Computed values

HSE06 on r2SCAN+rVV10 geometries run on vacuum-separated HfO₂ (001) slab containing 6 cation planes and constructed from the tetragonal structure (space group P42/nmc), top and bottom surfaces each with 1 additional O bonded as peroxide per 25 Å² in-plane cell, indices in the 3.6 × 3.6 × 5.2 Å basis (remark: not checked against measurements) finished: polymorph energy of the bulk from which the slab was cut, measured from the monoclinic (P21/c) bulk = 154.7 meV per cation
PBEsol on r2SCAN+rVV10 geometries run on freestanding (100)-oriented nonpolar Pbcn ZrO₂ thin film with a thickness of 6 cation layers, orientation given for a 5.0 × 5.6 × 5.2 Å bulk cell, uncapped film at its equilibrium in-plane lattice constants, areas referred to the as-cut film (remark: not checked against measurements) finished: polymorph energy of the bulk from which the slab was cut, measured from the monoclinic (P21/c) bulk = 159.5 meV per cation
r2SCAN on r2SCAN+rVV10 geometries run on freestanding Hf₀.₅Zr₀.₅O₂ membrane with (001) faces and 4 cation layers, derived from the polar oIII polymorph (Pca2_1), polar axis along c, alternating Hf and Zr planes, clean surfaces labeled by the as-cut polarization (remark: not checked against measurements) finished: polymorph energy of the bulk from which the slab was cut, measured from the monoclinic (P21/c) bulk = 55.3 meV per cation